Ti$_{2}$HfMoC$_{4}$ (P2/m), at the lattice parameters of Ti$_{2}$WMoC$_{4}$ / r²SCAN / ⟨d$_{NN}$⟩: 2.146 Å / mean distance between the hafnium site and the 6 closest atoms: 2.210 Å
MgTiZn (P4/nmm) / r²SCAN / N(E) within ~0.2 eV of E$_{F}$: 0.595 states/eV per atom / orientationally averaged unscreened plasma frequency: 3.894 eV / basal-plane Drude plasma energy ħω_p: 4.335 eV / Drude plasma frequency for light polarized along c: 2.811 eV / orientationally averaged ρλ figure of merit: 14.40 10⁻¹⁶ Ω m² / basal-plane ρλ: 12.09 10⁻¹⁶ Ω m²
BaSrCa$_{2}$Zn$_{2}$Te$_{6}$ (Amm2) / PBEsol+D3(BJ) (remark: doubtful: it includes the strain energy of another functional's geometry) / ΔH$_{f}$: -1.20 eV atom⁻¹
CoB (cobalt monoboride) (P$\bar{6}$m2) / r2SCAN+SOC / N(E) within ~0.2 eV of E$_{F}$: 0.392 states/eV per atom
Nb$_{2}$RuAl$_{3}$ (R$\bar{3}$m) / LAK / cell volume per atom: 15.9 A^3/atom
Kr (krypton) (P6$_{3}$/mmc) / PET-OMat-S+D3(BJ) (machine-learned potential) (remark: without LO-TO splitting) / ω$_{max}$(Γ): 40 cm⁻¹
LaFe$_{2}$Si (R$\bar{3}$m) / GGA-PBEsol / N(E) within ~0.2 eV of E$_{F}$: 0.615 states/eV per atom / Fermi-surface average of v$_{F}$: 3.179 10⁵ m/s / spin polarization near the Fermi level: 3.80 % / G$_{H}$: 46.35 GPa / Young's modulus E in the Hill approximation: 122.2 GPa / elastic stiffness coefficient c$_{11}$: 250.0 GPa
NbNiCd (F$\bar{4}$3m) / TM / ΔH$_{f}$: 0.33 eV atom⁻¹
BaZn$_{3}$Ga (I4mm) / HSE / calculated band gap: 0.00 eV
Sn$_{2}$Si$_{2}$CGe$_{3}$ (Amm2) / GGA-PBEsol / ΔH$_{f}$: 0.37 eV atom⁻¹
TiPt$_{6}$Pd (P4/mmm), biaxially strained by -1% in the (001) plane / HSE (remark: without LO-TO splitting) / ω$_{max}$(Γ): 211 cm⁻¹
TaNbCo$_{4}$Al$_{6}$ (I4/mmm), biaxially strained by +1% in the (100) plane / BEEF-vdW / cell volume per atom: 13.5 A^3/atom